DFT results

With ωB97X-D3(BJ), we obtain for gaseous CoCp(CO)(py)⁻ (doublet, anion of: carbonyl(cyclopentadienyl)(pyridine)cobalt) a shortest distance from the central cobalt atom to a ligand carbon atom of 1.803 Å, a longest Co–C distance from the central atom to a ligand of 2.391 Å, a distance between Co and N of 1.987 Å, a C–Co–Cp(centroid) angle of 125 degrees, a C–Co–N angle of 105 degrees and a ∠(Cp_cent–Co–N) of 130 degrees.